Computed values

When Sn on Si's site next to interstitial C in diamond cubic Si [Fd-3m] (charge +1, spin 1/2, about Cs symmetry, nucleus: Si with 4 Si at 2.33 to 2.36 Å, 3.2 Å from the atom with the most spin, mean of 2 alike) is calculated with PBEsol on HSE06 geometries (remark: sensitive to the k-mesh), the Voronoi atomic spin population ρ is 0.023 electrons.
When B on Si's site next to interstitial C in 4H-SiC [P63mc] (4H polytype, charge 0, spin 1/2, on the hexagonal site of Si, about Cs symmetry, nucleus: Si with 4 C at 1.87 to 1.94 Å, 2.94 Å from the atom with the most spin, mean of 2 alike) is calculated with PBEsol on HSE06 geometries, the Voronoi atomic spin population ρ is 0.033 electrons.